DFT results

At the r2SCAN level, the F_i–O_i center in Ge (germanium) (at the measured lattice, charge +1, Cs symmetry, local vibrational mode: the 4th highest of 4) shows a harmonic frequency of 315 1/cm. According to harmonic transition-state theory on RPBE//rev-vdW-DF2, the reaction Ni(CH2CHCH2)(Cp)* → Ni(cyclo[CCHCHCHCH])(CH2CHCH2)* + H* on Ni-terminated δ-Ni2Si(100) (axes b < a < c) precovered with 22.9 Ni per nm² (slab cell with a surface area of 1.05 nm²) (remark: an adsorbate's ring lies on the surface, and has nearly left its metal; an adsorbed state may be short-lived; the program warned about an electronic state; may be too fast, as any rise to the separated fragments isn't counted) has a log10 k_f(200 °C) in s⁻¹ of 5.8, a log10 k_f(300 °C) in s⁻¹ of 7.0 and a log10 k_f(400 °C) in s⁻¹ of 7.9.